Task: estimate the transition-state theory on optB88-vdW//r²SCAN+rVV10 result for the reaction [C4H9O]* + Ru(tmm)(CO)3 → [C4H9O]Ru(tmm)(CO)2* + CO (Ru(tmm)(CO)3 = tricarbonyl(trimethylenemethane)ruthenium) at a full inhibitor layer of butanal (bound by butanal + H* → C4H9O*; 3.0 per nm²) on m-ZrO2(-111) hydroxylated with 4.5 bridging OH nm⁻² (1.33 nm² cell, gas at 10 Pa) (remark: not checked against measurements; an unconfirmed saddle; with estimated vibrations).
Answer: activation energy for reaction out of the adsorbed state from the Arrhenius equation at 250 °C 2.02 eV, lg(k/s⁻¹) for the reaction starting from the adsorbed state, 250 °C -6.3, log10 of the reverse rate constant in s⁻¹ at 250 °C 12.8 and log10 of the fraction of impinging molecules that react at 250 °C -17.6

Q: What does r²SCAN+rVV10 give for Sc-doped wurtzite GaN with Sc on 50% of cation sites ((0001) film at -1% biaxial strain, one quasi-random Ga24Sc24N48 cell) (remark: not checked against measurements)?
A: The static dielectric tensor component ε_11 = ε_22 at constant strain (3 ∥ c) is 10.92 and the low-frequency dielectric constant for E ∥ c, clamped cell is 14.41.

Task: estimate the LAK + Boltzmann transport with a constant mean free path result for La7Pt3 (P63mc) (r2SCAN structure) (remark: not checked against measurements).
Answer: transverse orbital magnetoresistance Δρ/ρ at Bλ = 100 T nm (averaged over three axes) 5.4 %, transverse orbital magnetoresistance Δρ/ρ at Bλ = 1000 T nm (averaged over three axes) 130 %, orbital LMR at B × MFP = 100 T nm (mean of three axes) 2.5 % and orbital LMR at B × MFP = 1000 T nm (mean of three axes) 36 %

Q: What does PBEsol give for a kink in the [1-11]-oriented step on the (110) surface of molybdenum (Im-3m) (unreconstructed, from the vicinal (13 11 -4) surface with kinks 9.0 Å apart and terraces 9.2 Å wide) (remark: not checked against measurements; depends on the convention for the step's length, here its perpendicular projection)?
A: The kink formation energy (of one of its two sorts of kink) is 213 meV.

Q: What does optB88-vdW//rev-vdW-DF2 give for COOH adsorbed on Rh(111) precovered with 6.0 CO per nm² (1.01 nm² cell) (remark: the same calculation in rev-vdW-DF2 missed its lab check on clean surfaces)?
A: The formation energy referenced to gas-phase H2O, CH4 and H2 is 0.98 eV and the adsorption energy relative to that on the clean surface (positive = destabilized) is -0.11 eV.

Q: What does PBE0-D3(BJ)//ωB97X-D3(BJ) give for gaseous ScMe (name: methylscandium)?
A: The electronic energy of the triplet state with respect to the singlet state is 0.09 eV.

Q: What does HSE06 give for interstitial iron (Fe_i) in ScAl7N8 (Cm) (an ordered alloy)?
A: The nearest-neighbour distance d_NN of Fe (neighbour: N), charge +3 is 1.92 angstrom, the nearest-neighbour distance d_NN of Fe (neighbour: N), charge +2 is 1.99 angstrom, the nearest-neighbour distance d_NN of Fe (neighbour: N), charge +1 is 2.04 angstrom, the nearest-neighbour distance d_NN of Fe (neighbour: N), charge 0 is 1.86 angstrom and the nearest-neighbour distance d_NN of Fe (neighbour: N), charge -1 is 1.89 angstrom.

Q: What does ωB97M-V/SMD//B3LYP-D4 give for the solution reaction HF + Ti(OH)3(OSi(OH)3) → Si(OH)4 + TiF(OH)3 (solvent: water) (undissociated molecules at 1 mol/L in pure water, no explicit solvent) (remark: checked against only a few measurements; the continuum hydrates HF too weakly)?
A: The ΔG at 25 °C is -45.2 kJ/mol and the electronic energy change of the reaction is -29.1 kJ/mol.

Q: What does DLPNO-CCSD(T)/CBS//B3LYP-D4 plus ωB97M-V/SMD solvation give for Al-O bond scission in Al(OH)2(H2O)-OSi(OH)3 (Al silicate cluster model) by aqueous HF in the presence of H3O⁺ (3 further explicit waters, etchant at 1 mol/L, its parts already together, a path on which the metal first binds the new group) (remark: this method missed its lab check; the change with temperature is unreliable; the metal has fewer neighbors than in many solids, so may react far more easily than its film; the metal may hold too few waters; ωB97M-V's barriers on metals are below measured ones; forms with a further bridge, which can be much lower, were left out)?
A: The decadic logarithm of the Eyring–Polanyi rate per bond in s⁻¹ at 80 °C with the pre-formed etchant complex at 1 mol dm⁻³ is 1.0.

Q: What does one-shot HSE06 on r²SCAN+rVV10 orbitals and geometries give for anatase TiO2 (112) (bulk I41/amd, free-standing slab, 6 cation layers) (with 1 × (O replaced by NH) on each face per 29 Å² cell) (remark: not checked against measurements; sensitive to the arrangement of H; one-shot gaps come out too wide in this compound; the k-mesh can miss a band edge)?
A: The electron affinity from the bulk CBM, averaged over both surfaces is 3.83 eV.

Q: What does PBEsol (partly with r²SCAN force constants) + T-matrix and Boltzmann transport give for titanium incorporated on the aluminum sublattice (Ti_Al) in zinc-blende aluminum arsenide (charge +1, no free-carrier scattering, 1e20 defects/cm³) (remark: the same calculation in r2SCAN missed its lab check on dopants that give free carriers)?
A: The average phonon-defect relaxation rate 1/τ at 0.5 THz, mass mismatch only is 0.0016 ns⁻¹, the average phonon-defect relaxation rate 1/τ at 1 THz, mass mismatch only is 0.031 ns⁻¹, the average phonon-defect relaxation rate 1/τ at 1.5 THz, mass mismatch only is 0.23 ns⁻¹, the average phonon-defect relaxation rate 1/τ at 2 THz, mass mismatch only is 1.7 ns⁻¹, the average phonon-defect relaxation rate 1/τ at 3 THz, mass mismatch only is 5.7 ns⁻¹ and the average phonon-defect relaxation rate 1/τ at 4 THz, mass mismatch only is 4.3 ns⁻¹.

Q: What does HSE06 give for TiAs2-type hafnium diantimonide (r2SCAN structure, axes c < a < b)?
A: The mean Fermi velocity v_F is 4.73 ×10⁵ m/s.